DFT results

Crystal  Symmetry  Case  Theory  Heat of solution of Ru [eV]  Heat of solution of Ru at saturation [eV]  Change of volume by one atom of Ru [Å³]
Hf2GaN  P63/mmc  dilute Ru solute  DFT (r2SCAN)  0.16  1.26  -0.5